gas-phase dissociative electron attachment e⁻ + Cu(OtBu) → Cu + OtBu⁻
functional: ωB97M-V//ωB97X-D3(BJ)
remark: not checked against measurements
thermochemical threshold at 0 K: 0.87 eV

one Sn atom on substrate-free monolayer 1H-MoS2 with a Mo-centred vacancy including three of its first-shell S atoms (cut from the top face)
functional: HSE06+rVV10 on r²SCAN+rVV10 geometries
remark: not checked against measurements; leaving the opening costs more
top-to-bottom penetration barrier (E_b) from the as-landed adsorbed state: 0.38 eV
energy barrier for penetration through the sheet from below, measured from the landing site: 0.47 eV

gaseous NiPr, name: isopropylnitrene
functional: ωB97X-D3(BJ)
net charge on each CH3 group from Hirshfeld population analysis: 0.04 e
stockholder (Hirshfeld) charge on the CH group: 0.02 e
Hirshfeld partial charge on nitrogen: -0.10 e
Hirshfeld spin population per CH3 group: 0.08
Hirshfeld N_α − N_β for the CH group: 0.17
integrated spin density on the N atom (Hirshfeld partitioning): 1.67

β-Si3N4(0001) with mixed OH/NH termination (6.0 and 6.0 groups per nm², respectively), reaction O-H* + Mo(NMe2)4 → O-Mo(NMe2)3* + HNMe2 (Mo(NMe2)4 = tetrakis(dimethylamido)molybdenum), 1.50 nm² cell
functional: rev-vdW-DF2//r²SCAN+rVV10
remark: r2SCAN+rVV10 missed its lab check on barriers; from a constrained structure, not a true saddle; the slab has a lower form
activation barrier from the adsorbed state: 0.62 eV
E_TS relative to the separated reactants: -0.18 eV

gas-phase dissociation Mo(allyl)3 → Mo(allyl)2 + allyl
functional: PBE0-D3(BJ)//ωB97X-D3(BJ)
remark: not checked against measurements; a ground state's spin is unsure
BDE at 0 K: 2.52 eV

amorphous oxide with a metal composition of In:Ga:Zn = 1:1:2, O atom (bonded to 1 Ga and 2 Zn; 2.92 Å from the defect) at interstitial H (charge -1; as a hydroxyl; nearest metals Zn at 2.4 Å, Ga at 2.6 Å, Ga at 2.7 Å, Zn at 3.0 Å and Ga at 3.0 Å)
functional: LAK on r²SCAN geometries
remark: such values missed their lab check; a learned potential made the glass; metals trap two of the electrons, and in HSE06 such forms are almost never as stable as charge +1; the sign means little, as η is near 1
¹⁷O NMR quadrupolar coupling parameter C_Q: 4.09 MHz

the gas-phase ligand exchange Co(acac)2 + BH3 → CoH(acac) + BH2OC(CH3)(CHC(CH3)(O)), acac: acetylacetonate
functional: ωB97X-D3(BJ)
transition-state entropy at 298 K and 1 bar (relative to the separated reactants, quartet path, step 2 of 2): -141.4 J/(mol K)
zero-point contribution to the transition-state enthalpy (relative to the separated reactants, quartet path, step 2 of 2): 14.6 kJ/mol

gas-phase dissociative electron attachment e⁻ + AlBr3(PMe3) → AlBr2(PMe3)⁻ + Br
functional: ωB97M-V//ωB97X-D3(BJ)
remark: not checked against measurements
thermochemical threshold at 0 K: 2.84 eV

gaseous InCl2(NC4H8), name: dichloro(pyrrolidino)indium
functional: ωB97X-D3(BJ)
In–Cl interatomic distance (central atom to ligand): 2.302 angstrom
distance between the indium and nitrogen atoms: 1.978 angstrom
θ(Cl–In–Cl): 118 degrees
chlorine–indium–nitrogen angle: 121 degrees

the gas-phase dissociative electron attachment e⁻ + RuCl(NH2) → Ru(NH2) + Cl⁻
functional: B2GP-PLYP-D3(BJ)//ωB97X-D3(BJ)
remark: not checked against measurements
thermochemical threshold at 0 K: 0.57 eV

clean Si(001)-2×1, band of the antisymmetric Si-H stretch of SiH2 bonded to Ge and Si (mixed with the Si-H stretch of SiH2 bonded to Si; one mode per cell) at the reacting site after the step Si2H6(g) → Si2H5* + H* (at the two atoms of one dimer (bare Si and bare Ge)), 2.4 nm² cell
functional: DFT-PBEsol
remark: not checked against measurements; the product may have lower forms
per-cell infrared absorption intensity for light polarized normal to the surface: 19 km/mol

Be–N pair (neutral atoms, isolated), lowest electronic state found, head-on collision, by centre-of-mass energy
functional: scalar-relativistic CCSD(T)
remark: not checked against measurements
turning-point distance for a collision energy of 1000 eV: 0.1702 angstrom
turning-point distance for a collision energy of 3000 eV: 0.0837 angstrom

elementary step acac* + NH3* -> Hacac* + NH2* on the Co(0001) surface, Hacac: acetylacetone (enol), acac: acetylacetonate
functional: rev-vdW-DF2
d(N–H) at the transition state for the bond being cleaved: 1.43 angstrom
O–H distance in the transition state, forming bond: 1.13 angstrom
transition-state imaginary-mode wavenumber with immobile slab atoms, sign dropped: 558 cm-1
net charge on the adsorbate at the saddle point (Bader partitioning): -1.19 e
ZPVE correction to the forward barrier height: -0.16 eV

Cl_Si at the (112)[1-10] STGB in C11b MoSi2, 4.89 solute atoms per nm²
functional: r²SCAN + Landauer transport
remark: this method missed its lab check on pure metals' clean boundaries; may not be converged; sensitive to the cell, as the crystal has few channels
impurity-induced excess boundary resistance (resistance × area): 5 fΩ m²
resistance–area product (RA): 19.9 fΩ m²
1 − T̄ (T̄ = mean electron transmission probability): 72.1 %
Landauer G/A: 0.03629 ×10¹⁵ S/m²

clean surface of InGaZnO4 in the amorphous phase, surface O atom (bonded to H and 2 Ga; 0.4 Å below the adsorbate-free surface's top heavy atom) beside reacted EtSH (split into C2H5S (on Zn) and H (on O)), coverage 0.86 per nm²
functional: r²SCAN ΔSCF on r²SCAN+rVV10 geometries
remark: its lab check passed, but had no case like this; one small patch, and a learned potential made the glass; other products may be lower
O 1s XPS peak position on a binding-energy scale zeroed at the adsorbate-free surface's vacuum level and calibrated with one measured line: 539.16 eV
E_B(O 1s) − E_B(substrate O 1s): 3.12 eV
O 1s initial-state shift vs. the substrate line: 2.03 eV
final-state (screening) contribution to the O 1s binding energy shift from the substrate line: 1.09 eV

CuAl2 (I4/mcm), Ga_{Al}
functional: DFT (r2SCAN)
ΔV_rel, 192-site supercell: 0.7 Å^3
minimum interatomic distance between the defect atom and Cu: 2.57 angstrom
Bader net charge of the gallium atom forming the defect: -0.27 e